- ScRh3Ge2 (P63/mmc): r2SCAN field gradient Vzz (Sc) -1.33 ×10²¹ V/m², field gradient's asymmetry (Sc) 0.00, quadrupole coupling size (Sc) 7.05 MHz, highest NQR line (Sc) 1.51 MHz, field gradient Vzz (Ge) 8.07 ×10²¹ V/m², field gradient's asymmetry (Ge) 0.00
- BaRh2SnSb (P4/nmm): r2SCAN field gradient Vzz (Ba) 2.63 ×10²¹ V/m², field gradient's asymmetry (Ba) 0.00, quadrupole coupling size (Ba) 15.0 MHz, highest NQR line (Ba) 7.50 MHz, field gradient Vzz (Sn) -11.0 ×10²¹ V/m², field gradient's asymmetry (Sn) 0.00
- WMo2PtN (P4/mmm): r2SCAN field gradient Vzz (W) -28.2 ×10²¹ V/m², field gradient's asymmetry (W) 0.00, field gradient Vzz (Mo) -8.81 ×10²¹ V/m², field gradient's asymmetry (Mo) 0.16, quadrupole coupling size (Mo) 4.69 MHz, highest NQR line (Mo) 1.40 MHz
- Hf4C2Se (R-3m): r2SCAN field gradient Vzz (C) 0.12 ×10²¹ V/m², field gradient's asymmetry (C) 0.00, field gradient Vzz (Se) 10.7 ×10²¹ V/m², field gradient's asymmetry (Se) 0.00
- LaPtAuAl5 (Imm2): r2SCAN field gradient Vzz (La) 14.5 ×10²¹ V/m², field gradient's asymmetry (La) 0.05, quadrupole coupling size (La) 72.0 MHz, highest NQR line (La) 15.4 MHz
- BaCuSi (P213): r2SCAN field gradient Vzz (Ba) -5.72 ×10²¹ V/m², field gradient's asymmetry (Ba) 0.00, quadrupole coupling size (Ba) 32.7 MHz, highest NQR line (Ba) 16.3 MHz, field gradient Vzz (Cu) 6.17 ×10²¹ V/m², field gradient's asymmetry (Cu) 0.00
- CuAuBr4 (C2/c): r²SCAN+rVV10 field gradient Vzz (Cu) 2.41 ×10²¹ V/m², field gradient's asymmetry (Cu) 0.03, quadrupole coupling size (Cu) 12.8 MHz, highest NQR line (Cu) 6.42 MHz
- Ag2(NO3)Cl (Pnma): r2SCAN field gradient Vzz (N) -1.11 ×10²¹ V/m², field gradient's asymmetry (N) 0.06, quadrupole coupling size (N) 0.551 MHz, highest NQR line (N) 0.421 MHz, field gradient Vzz (Cl) 3.03 ×10²¹ V/m², field gradient's asymmetry (Cl) 0.29